DFT results

## C<sub>2</sub>H<sub>3</sub>As (Cmc2<sub>1</sub>, no. 36)
HSE06+D3 results
calculated E<sub>g</sub>: 4.1 eV

## LiCrTe<sub>2</sub> (P-3m1, no. 164), spiral magnetic structure, 120° turn angle
hybrid DFT (HSE06) results
calculated E<sub>g</sub>: 0.5 eV

## Co<sub>3</sub>Ir<sub>2</sub>Si<sub>5</sub> (C2/m, no. 12)
optB88-vdW results
calculated E<sub>g</sub>: 0.0 eV

## ZnLuAlTe<sub>4</sub> (I-4, no. 82)
DFT (r2SCAN) results
calculated E<sub>g</sub>: 2.1 eV

## W<sub>2</sub>TiS<sub>5</sub>Te (Cm, no. 8), (001) in-plane biaxial strain of +0.5%
HSE06+D3 results
calculated E<sub>g</sub>: 0.7 eV

## In<sub>4</sub>BiAs<sub>2</sub>Sb (P-4m2, no. 115)
DFT (PBEsol) results
calculated E<sub>g</sub>: 0.0 eV

## BaVSSe2 (Amm2), no spin
hybrid DFT (HSE06) results
remark: doubtful
calculated E<sub>g</sub>: 0.6 eV

## Te<sub>2</sub>Se (R3m, no. 160), (0001) in-plane biaxial strain of -1.2%
M05-2X results
calculated E<sub>g</sub>: 2.6 eV

## NOCl (Pnma, no. 62), 1 GPa
HSE06+D3 results
calculated E<sub>g</sub>: 2.7 eV

## BeCdHgTe3 (P3m1)
M06-2X results
calculated E<sub>g</sub>: 3.5 eV

## Ba2TiSnO6 (P4/mmm), +3.6% shear strain between [001] and [110]
PBEsol+U results
calculated E<sub>g</sub>: 2.5 eV

## GeC (P6<sub>3</sub>/mmc, no. 194), uniaxially strained by -3.6% along [0001], zero transverse strain
evGW0@r2SCAN results
calculated E<sub>g</sub>: 0.6 eV